Q: What does PET-MAD-S 1.6 (machine-learned potential) give for Zr6Co7Al16 (Fm-3m) (+0.5% uniaxial strain along [001])?
A: The mean atomic volume is 14.8 Å³/atom.